First-principles data

Task: estimate the r2SCAN+rVV10 result for Ca7 Cl12 Se1 in R-3.
Answer: field gradient Vzz (Se) -0.26 ×10²¹ V/m² and field gradient's asymmetry (Se) 0.00

Q: What does r2SCAN give for Au8 Ga1 Ge2 in P2/m?
A: The field gradient Vzz (Ga) is 5.88 ×10²¹ V/m², the field gradient's asymmetry (Ga) is 0.76, the quadrupole coupling size (Ga) is 24.3 MHz, the highest NQR line (Ga) is 13.3 MHz, the field gradient Vzz (Ge) is -2.77 ×10²¹ V/m² and the field gradient's asymmetry (Ge) is 0.72.

Q: What does r2SCAN+U give for Co1 Ga1 In1 O4 in Imma?
A: The field gradient Vzz (Co) is 11.2 ×10²¹ V/m², the field gradient's asymmetry (Co) is 0.47, the quadrupole coupling size (Co) is 114 MHz, the highest NQR line (Co) is 23.8 MHz, the field gradient Vzz (In) is 2.44 ×10²¹ V/m² and the field gradient's asymmetry (In) is 0.89.

Q: What does r2SCAN+rVV10 give for chlorobenzoic acid in P2_1?
A: The field gradient Vzz (Cl) is 34.9 ×10²¹ V/m², the field gradient's asymmetry (Cl) is 0.07, the quadrupole coupling size (Cl) is 68.9 MHz and the highest NQR line (Cl) is 34.5 MHz.